First-principles data

Ti2NbCN2 in I4/mmm by r2SCAN => ρ × λ parallel to the c axis 20.36 10⁻¹⁶ Ω m², isotropic Poisson ratio (VRH) 0.219, vL (polycrystal) 9.587 km/s, S-wave velocity of the polycrystalline material 5.753 km/s, θD^el 875.4 K
NbTa2C3 in I4/mmm, at the lattice parameters of ZrTa2C3 by r2SCAN => ρ × λ parallel to the c axis 21.92 10⁻¹⁶ Ω m²
TiMoN in I-4m2 by r2SCAN => ρ × λ parallel to the c axis 17.32 10⁻¹⁶ Ω m²
hexagonal close-packed lanthanum, P = 2 GPa by PBEsol => ρ × λ parallel to the c axis 6.709 10⁻¹⁶ Ω m²
CaAl2Ge2 in P-3m1 by PBEsol => ρ × λ parallel to the c axis 92.83 10⁻¹⁶ Ω m²
L1₁-ordered PtCu, (0001)-plane biaxial strain: +2% by PBEsol => ρ × λ parallel to the c axis 17.52 10⁻¹⁶ Ω m², mean biaxial stress (tension positive) 7.437 GPa
Pd2AuSbSn in P3m1 by r2SCAN => ρ × λ parallel to the c axis 14.74 10⁻¹⁶ Ω m²
rocksalt titanium carbide, (001) in-plane biaxial strain of +1.6%, no out-of-plane cell relaxation by r2SCAN => ρ × λ parallel to the c axis 23.66 10⁻¹⁶ Ω m², strain energy 10.07 meV per atom, mean biaxial stress (tension positive) 9.565 GPa
B1 hafnium carbide, -1.5% [001] uniaxial strain by PBE => ρ × λ parallel to the c axis 27.64 10⁻¹⁶ Ω m², strain energy 4.346 meV per atom, stress along the uniaxial loading direction (positive for tension) -7.596 GPa
Ru2Ti3 in I4/mmm, at the lattice parameters of Ru2Al3 by PBEsol => ρ × λ parallel to the c axis 29.14 10⁻¹⁶ Ω m²
LaRu2P2 in I4/mmm, at the lattice parameters of LaRu2Si2 by PBEsol => ρ × λ parallel to the c axis 11.06 10⁻¹⁶ Ω m²
B2 MgPd, (001)-plane biaxial strain: +2% by r2SCAN => ρ × λ parallel to the c axis 15.46 10⁻¹⁶ Ω m², mean biaxial stress (tension positive) 0.325 GPa
CdCuP in P6_3/mmc by r2SCAN => ρ × λ parallel to the c axis 20.79 10⁻¹⁶ Ω m²
iridium oxide in P4_2/mnm, (001)-plane biaxial strain: +0.8% by PBEsol => ρ × λ parallel to the c axis 15.72 10⁻¹⁶ Ω m², strain energy 1.960 meV per atom, mean biaxial stress (tension positive) 3.649 GPa
Pt2Ga3 in P-3m1, at the lattice parameters of Pt2Al3 by PBEsol => ρ × λ parallel to the c axis 24.01 10⁻¹⁶ Ω m²
rocksalt scandium arsenide in Fm-3m, (001)-plane biaxial strain: +1% by PBEsol => ρ × λ parallel to the c axis 38.02 10⁻¹⁶ Ω m², strain energy 2.807 meV per atom, mean biaxial stress (tension positive) 2.225 GPa
ditantalum silicide in I4/mcm by PBEsol => ρ × λ parallel to the c axis 15.65 10⁻¹⁶ Ω m²
AlB2-type titanium diboride in P6/mmm, P = 4.5 GPa by PBE => ρ × λ parallel to the c axis 28.49 10⁻¹⁶ Ω m²
hcp magnesium in P6_3/mmc by PBEsol => ρ × λ parallel to the c axis 9.203 10⁻¹⁶ Ω m²
Be in P63/mmc, at 5 GPa by LDA => ρ × λ parallel to the c axis 25.38 10⁻¹⁶ Ω m²
hafnium diboride in P6/mmm, at the lattice parameters of AlB2 by PBEsol => ρ × λ parallel to the c axis 23.04 10⁻¹⁶ Ω m²
Hf2ZrC3 in P-3m1, at the lattice parameters of Hf2TiC3 by r2SCAN => ρ × λ parallel to the c axis 27.17 10⁻¹⁶ Ω m²
Pd2CuAu in P3m1, at the lattice parameters of Pd2CuIn by r2SCAN => ρ × λ parallel to the c axis 15.88 10⁻¹⁶ Ω m²
hcp zinc, (0001)-plane biaxial strain: -1.2% by PBEsol => ρ × λ parallel to the c axis 7.149 10⁻¹⁶ Ω m², mean biaxial stress (tension positive) -3.179 GPa
nickeline (nickel arsenide) in P6_3/mmc, (0001)-plane biaxial strain: +1% by PBEsol => ρ × λ parallel to the c axis 8.000 10⁻¹⁶ Ω m², strain energy 2.076 meV per atom, mean biaxial stress (tension positive) 2.316 GPa
Ti2NbRu3 in P4/mmm by r2SCAN => ρ × λ parallel to the c axis 26.39 10⁻¹⁶ Ω m²
Zr2HfCN2 in I4/mmm, at the lattice parameters of Ti2HfCN2 by r2SCAN => ρ × λ parallel to the c axis 10.31 10⁻¹⁶ Ω m²
HfZrTiN3 in I4mm by r2SCAN => ρ × λ parallel to the c axis 18.96 10⁻¹⁶ Ω m²
HfNbTiN3 in I4mm, on the lattice of HfZrTiN3 by PBEsol => ρ × λ parallel to the c axis 37.78 10⁻¹⁶ Ω m²
CaZn5 in P6/mmm by r2SCAN => ρ × λ parallel to the c axis 10.89 10⁻¹⁶ Ω m²
α-ThSi2-type LaSi2 in I41/amd by PBEsol => ρ × λ parallel to the c axis 11.73 10⁻¹⁶ Ω m²
rhombohedral antimony by PBEsol (remark: doubtful) => ρ × λ parallel to the c axis 88.23 10⁻¹⁶ Ω m²